Calculations on the reaction Mn(iPr-amd)2 → Mn(iPr-amd)* + iPr-amd* (Mn(iPr-amd)2 = bis(N,N'-diisopropylacetamidinato)manganese) on bare Cu(111) (1.48 nm² cell, gas at 10 Pa) with transition-state theory on r2SCAN+rVV10 (remark: this method missed its lab check on sticking probabilities; from a constrained structure, not a true saddle; with estimated vibrations) yield a log10 of the backward rate constant (s⁻¹) at 250 °C of 9.7.
With transition-state theory on optB88-vdW//r2SCAN+rVV10, we obtain for the reaction Si-H* + Mo(PhEt)2 → Si-Mo(PhEt)(PhEt·H)* (Mo(PhEt)2 = bis(ethylbenzene)molybdenum) on α-cristobalite SiO2(101) slab with 4.9 Si-H terminations per nm² of surface (1.63 nm² cell, gas at 10 Pa) (remark: r2SCAN+rVV10 missed its lab check on sticking probabilities; a lower path may exist; the path runs on past a lower product; the saddle may be that of another motion; with estimated vibrations) a log10 of the backward rate constant (s⁻¹) at 250 °C of 9.6.
With transition-state theory on optB88-vdW//r2SCAN+rVV10, we obtain for the reaction N-H* + Ir(MeCp)(chd) → N-Ir(chd)* + MeCpH (Ir(MeCp)(chd) = (1,3-cyclohexadiene)(methylcyclopentadienyl)iridium) on a-Si3N4 surface bearing 4.3 NH2 groups and 4.3 NH groups per nm² (1.16 nm² cell, gas at 10 Pa) (remark: r2SCAN+rVV10 missed its lab check on sticking probabilities; a higher saddle may lie on the way; includes a surface proton's move; its edge-sharing tetrahedra may be unusually reactive; one patch of a glass that a learned potential made; the slab has a lower form) a log10 of the backward rate constant (s⁻¹) at 250 °C of 7.7.
With transition-state theory on ωB97M-V//r2SCAN+rVV10, we obtain for the reaction [CH3S]* + HfCl4 → Cl* + [CH3S]HfCl3 at a full inhibitor layer of methanethiol (bound by MeSH + OH* → CH3S* + H2O; 3.3 per nm²), less one molecule per cell, on a-HfO2 with a surface OH coverage of 6.7 per nm² (1.19 nm² cell, gas at 10 Pa) (remark: not checked against measurements; from a constrained structure, not a true saddle; in the adsorbed product the ligand only bridges to the surface; one patch of a glass that a learned potential made; the true top may be higher; with estimated vibrations) a log10 of the backward rate constant (s⁻¹) at 250 °C of 6.5.
With transition-state theory on r2SCAN+rVV10, we obtain for the reaction Hf(MeCp)2Me(OMe) → C14H19HfO* + H* (by C-H scission; Hf(MeCp)2Me(OMe) = methoxo(methyl)bis(methylcyclopentadienyl)hafnium) on Ru(0001) precovered with one monolayer of H in threefold fcc hollows (1.01 nm² cell, gas at 10 Pa) (remark: this method missed its lab check on sticking probabilities; another reaction may be faster) a log10 of the backward rate constant (s⁻¹) at 250 °C of 9.9 and a log10 of the reaction probability per impingement at T = 250 °C of -12.4.
With transition-state theory on optB88-vdW//r2SCAN+rVV10, we obtain for the reaction Hf(NMe2)4 → C8H23HfN4* + H* (by C-H scission; Hf(NMe2)4 = tetrakis(dimethylamido)hafnium) at a full inhibitor layer of butylsilane (bound by SiH3(nBu) → SiC4H11* + ½ H2; 4.7 per nm²) on clean W(110) surface (1.48 nm² cell, gas at 10 Pa) (remark: not checked against measurements; a product has no bond to the surface, and might desorb; with estimated vibrations) a log10 of the backward rate constant (s⁻¹) at 250 °C of 2.9.
Calculations on the reaction Ru(EtCp)(dmpd) → C14H19Ru* + H* (by C-H scission; Ru(EtCp)(dmpd) = (2,4-dimethylpentadienyl)(ethylcyclopentadienyl)ruthenium) on bare TiSi2 (C54) (001) (1.57 nm² cell, gas at 10 Pa) with transition-state theory on optB88-vdW//r2SCAN+rVV10 (remark: r2SCAN+rVV10 missed its lab check on sticking probabilities; a higher saddle may lie on the way; other bonds change too; the slab has a lower form; with estimated vibrations) yield a log10 of the backward rate constant (s⁻¹) at 250 °C of -1.9.
With transition-state theory on optB88-vdW//r2SCAN+rVV10, we obtain for the reaction Ru(tmm)(CO)3 → Ru(tmm)(CO)3* (between the inhibitors; Ru(tmm)(CO)3 = tricarbonyl(trimethylenemethane)ruthenium) at a full inhibitor layer of (dimethylamino)trimethylsilane (bound by SiMe3(NMe2) → SiC5H14N* + ½ H2; 2.0 per nm²) on bare Mo(110) (1.54 nm² cell, gas at 10 Pa) (remark: not checked against measurements; from a constrained structure, not a true saddle; the inhibitors move aside, over an unknown barrier; the top may be a constrained point on the way into the layer; with estimated vibrations) a log10 of the backward rate constant (s⁻¹) at 250 °C of -28.2 and a log10 of the reaction probability per impingement at T = 250 °C of -7.4.
With transition-state theory on optB88-vdW//r2SCAN+rVV10, we obtain for the reaction Ru(EtCp)(NC4H4) → C11H12NRu* + H* (by C-H scission, on the surface's metal atoms; Ru(EtCp)(NC4H4) = (ethylcyclopentadienyl)(pyrrolyl)ruthenium) at a full inhibitor layer of bis(dimethylamino)dimethylsilane (bound by SiMe2(NMe2)2 → SiC4H12N* + C2H6N*; 1.1 per nm²) on clean TiN(100) (1.78 nm² cell, gas at 10 Pa) (remark: not checked against measurements; an unconfirmed saddle; with estimated vibrations) a log10 of the backward rate constant (s⁻¹) at 250 °C of 8.1 and a log10 of the reaction probability per impingement at T = 250 °C of -13.7.
Calculations on the reaction Si-H* + MoOCl4 → Si-Cl* + MoHOCl3 on H-terminated Si(100)-(2×1), one H per surface dimer atom (1.18 nm² cell, gas at 10 Pa) with transition-state theory on r2SCAN+rVV10 (remark: this method missed its lab check on sticking probabilities) yield a log10 of the backward rate constant (s⁻¹) at 250 °C of 5.9 and a log10 of the reaction probability per impingement at T = 250 °C of -6.2.
Calculations on the reaction MoO2Cl2 → MoOCl2* + O* at a full inhibitor layer of aniline (bound by aniline → C6H6N* + ½ H2; 3.9 per nm²) on bare cubic TaN(100), distorted (1.54 nm² cell, gas at 10 Pa) with transition-state theory on r2SCAN+rVV10 (remark: not checked against measurements; from a constrained structure, not a true saddle; its electronic state is in doubt; other bonds change too; the ideal slab's distortion is peculiar to this cell; with estimated vibrations) yield a log10 of the backward rate constant (s⁻¹) at 400 °C of -5.9 and a log10 of the reaction probability per impingement at T = 400 °C of 0.0.
Calculations on the reaction [C6H5N]H* + Ru(EtCp)2 → [C6H5N]Ru(EtCp)* + EtCpH (Ru(EtCp)2 = bis(ethylcyclopentadienyl)ruthenium) at a full inhibitor layer of aniline (bound by aniline → C6H6N* + H*; 2.7 per nm²), less one molecule per cell, on bare amorphous Al2O3 substrate (1.11 nm² cell, gas at 10 Pa) with transition-state theory on r2SCAN+rVV10 (remark: not checked against measurements; one patch of a glass that a learned potential made; with estimated vibrations) yield a log10 of the backward rate constant (s⁻¹) at 250 °C of 1.0, an Arrhenius-form activation energy for release of the gaseous product from the surface at 250 °C of 0.68 eV, a log10 of the prefactor of desorption of the gaseous product in s⁻¹ at 250 °C of 17.9, a log10 k_des (k_des in s⁻¹) for the gaseous product at 250 °C of 11.4 and a log10 of the reaction probability per impingement at T = 250 °C of -28.5.